Simulation summary

With r2SCAN, we obtain for polar orthorhombic (Pca21) ZrO2 with Ce on 12.5% of the cation sites, with the dopants filling adjacent cation planes in turn, normal to the polar phase's a axis (stress-free, Zr28Ce4O64 cell) (remark: not checked against measurements) an isotropic aggregate bulk modulus, (K_V + K_R)/2 of 196 GPa and a shear modulus (Voigt–Reuss–Hill average) of 97 GPa. Calculations on P42/nmc-phase Hf0.75Zr0.25O2 whose cation sites are 3.12% Mg and whose O sites are 1.56% vacant, the vacancies compensating the dopant (fully relaxed Hf23Zr8MgO63 supercell, one special quasi-random structure) with r2SCAN+rVV10 (remark: not checked against measurements) yield an isotropic aggregate bulk modulus, (K_V + K_R)/2 of 134 GPa and a shear modulus (Voigt–Reuss–Hill average) of 44 GPa. Calculations on polar orthorhombic (Pca21) Hf0.5Zr0.5O2 with Al on 6.25% of the cation sites and F on 3.12% of the anion sites (fully relaxed Hf15Zr15Al2O62F2 supercell, one special quasi-random structure) with r2SCAN (remark: not checked against measurements) yield an isotropic aggregate bulk modulus, (K_V + K_R)/2 of 194 GPa and a shear modulus (Voigt–Reuss–Hill average) of 100 GPa. With HSE06, we obtain for cation-codoped polar orthorhombic HfO2 containing Y (9.38% of cation sites) and V (9.38% of cation sites) (fully relaxed Hf26Y3V3O64 supercell, one special quasi-random structure) (remark: not checked against measurements; the polar phase is strongly distorted; uncertain, as one strain is very soft) an isotropic aggregate bulk modulus, (K_V + K_R)/2 of 131 GPa and a shear modulus (Voigt–Reuss–Hill average) of 44 GPa. Calculations on tetragonal (P42/nmc) HfO2 co-doped with 6.25 at.% Ca and 12.5 at.% Ta (cation basis) (fully relaxed Hf26Ta4Ca2O64 supercell, one special quasi-random structure) with r2SCAN+rVV10 (remark: not checked against measurements; the tetragonal cell is distorted, and is tetragonal only on average) yield an isotropic aggregate bulk modulus, (K_V + K_R)/2 of 154 GPa and a shear modulus (Voigt–Reuss–Hill average) of 53 GPa. With r2SCAN+rVV10, we obtain for P21/c ZrO2 with S substituting for 1.56% of the anions (unstrained Zr32O63S supercell) (remark: not checked against measurements) an isotropic aggregate bulk modulus, (K_V + K_R)/2 of 171 GPa and a shear modulus (Voigt–Reuss–Hill average) of 95 GPa. Calculations on polar orthorhombic (Pca21) ZrO2 with Al on 6.25% of the cation sites and Cl on 3.12% of the anion sites (fully relaxed Zr30Al2O62Cl2 supercell, one special quasi-random structure) with r2SCAN+rVV10 (remark: not checked against measurements; uncertain, as one strain is very soft) yield an isotropic aggregate bulk modulus, (K_V + K_R)/2 of 179 GPa and a shear modulus (Voigt–Reuss–Hill average) of 92 GPa. With r2SCAN+rVV10, we obtain for Ga-doped m-Hf0.75Zr0.25O2 (P21/c), 12.5 cat% Ga, with 3.12% compensating O vacancies (fully relaxed Hf21Zr7Ga4O62 supercell, one special quasi-random structure) (remark: not checked against measurements) an isotropic aggregate bulk modulus, (K_V + K_R)/2 of 195 GPa and a shear modulus (Voigt–Reuss–Hill average) of 81 GPa. Calculations on Sr-doped polar orthorhombic (Pca2_1) HfO2 with Sr on 3.12% of cation sites, compensating vacancies on 1.56% and uncompensated vacancies on 3.12% of the O sites (fully relaxed Hf31SrO61 supercell, one special quasi-random structure) with LDA (remark: not checked against measurements) yield an isotropic aggregate bulk modulus, (K_V + K_R)/2 of 218 GPa and a shear modulus (Voigt–Reuss–Hill average) of 106 GPa. Calculations on tetragonal (P42/nmc) Hf0.5Zr0.5O2 co-doped with La on 6.25% and Y on 6.25% of the cation sites, with compensating vacancies on 3.12% of the O sites (fully relaxed Hf14Zr14La2Y2O62 supercell, one special quasi-random structure) with r2SCAN+rVV10 (remark: not checked against measurements) yield an isotropic aggregate bulk modulus, (K_V + K_R)/2 of 197 GPa and a shear modulus (Voigt–Reuss–Hill average) of 60 GPa. Calculations on tetragonal (P42/nmc) Hf0.5Zr0.5O2 co-doped with 3.12 at.% Mg and 6.25 at.% Ta (cation basis) (fully relaxed Zr15Hf14Ta2MgO64 supercell, one special quasi-random structure) with r2SCAN+rVV10 (remark: not checked against measurements; the tetragonal cell is distorted, and is tetragonal only on average; the atoms moved further after the cell was relaxed, which leaves some stress) yield an isotropic aggregate bulk modulus, (K_V + K_R)/2 of 172 GPa and a shear modulus (Voigt–Reuss–Hill average) of 50 GPa. With r2SCAN, we obtain for cation-codoped polar orthorhombic HfO2 containing Y (3.12% of cation sites) and V (3.12% of cation sites) (fully relaxed Hf30YVO64 supercell, one special quasi-random structure) (remark: not checked against measurements) an isotropic aggregate bulk modulus, (K_V + K_R)/2 of 192 GPa and a shear modulus (Voigt–Reuss–Hill average) of 105 GPa.